DFT results

Task: estimate the RPBE//r2SCAN+rVV10 result for an inhibitor layer of HCOOH (bound by HCOOH → CHO2* + ½ H2) on clean Ru(0001) (1.57 nm² cell) (remark: r2SCAN+rVV10 missed its lab check on layers' densities and losses).
Answer: incremental reaction energy per molecule from 0 to 0.6 molecules per nm² -0.58 eV, incremental reaction energy per molecule from 0.6 to 1.3 molecules per nm² -0.52 eV, incremental reaction energy per molecule from 1.3 to 2.5 molecules per nm² -0.53 eV, incremental reaction energy per molecule from 2.5 to 3.2 molecules per nm² -0.54 eV, incremental reaction energy per molecule from 3.2 to 4.4 molecules per nm² -0.38 eV and incremental reaction energy per molecule from 4.4 to 5.1 molecules per nm² -0.47 eV

Task: estimate the optB88-vdW on rev-vdW-DF2 geometries result for an ordered monolayer of the carboxylic acid C19H38O2 (R-COOH → RCOO* + ½ H2, R = octadecyl) on clean Cu(100) (remark: not checked against measurements; a small difference, which magnifies errors).
Answer: reaction energy ΔEr per molecule inserted into the monolayer (from 3.94 to 4.51 molecules/nm², negative if downhill) -3.0 eV and reaction energy ΔEr per molecule inserted into the monolayer (from 4.51 to 5.26 molecules/nm², negative if downhill) -3.5 eV

Q: What does rev-vdW-DF2 give for an ordered monolayer of the thiol C12H10S (R-SH → RS* + H*, R = biphenyl-4-yl, H* on a surface anion) on clean Cu2O(111) surface (remark: not checked against measurements; a non-stoichiometric surface may be more stable; a small difference, which magnifies errors; at one density or more, the molecules pull a cation off the surface, and may etch it; at one density or more, includes a rearrangement of the surface)?
A: The reaction energy ΔEr per molecule inserted into the monolayer (from 3.23 to 4.84 molecules/nm², negative if downhill) is -1.4 eV.

Task: estimate the optB88-vdW on rev-vdW-DF2 geometries result for an ordered monolayer of the thiol C12H26S (R-SH → RS* + H*, R = dodecyl, H* on a surface anion) on bare (-111)-oriented monoclinic HfO2 surface (remark: not checked against measurements; a small difference, which magnifies errors; at one density or more, protons moved, so the layer isn't quite the equation's product).
Answer: reaction energy ΔEr per molecule inserted into the monolayer (from 2.29 to 4.58 molecules/nm², negative if downhill) -2.2 eV